Simulation summary

When the gas-phase dissociation IrCp(C2H4) → Ir(C2H4) + Cp is calculated with CCSD(T)//ωB97X-D3(BJ) (remark: not checked against measurements), the BDE(0 K) is 3.96 eV.
We ran r2SCAN-D4//ωB97X-D3(BJ) on I atom loss from gaseous MoCl$_{2}$I to form MoCl$_{2}$ (remark: not checked against measurements) and found that its BDE(0 K) is 2.72 eV.